DFT results

Compound  Case  Method  Shortest Mo(adsorbate)–Mo(surface) bond length [angstrom]  Shortest C–Mo bond length between adsorbate and surface [angstrom]  Shortest O–Mo bond length between adsorbate and surface [angstrom]  Longest Mo–C bond in the adsorbed species [angstrom]  Longest intra-adsorbate C-C bond length [angstrom]  Longest C–O bond in the adsorbed species [angstrom]
MoO(acac) adsorbed on Mo(321)  acac: acetylacetonate  rev-vdW-DF2  2.56  2.46  2.04  2.52  1.51  1.46